Computed values

[isotropic Eliashberg theory in r2SCAN] La₂OSb in P4/nmm: superconducting critical temperature Tc from the isotropic Eliashberg equations = 0.4 K
[r²SCAN] PdTe₅ in P3̄m1: formation energy = -0.10 eV atom⁻¹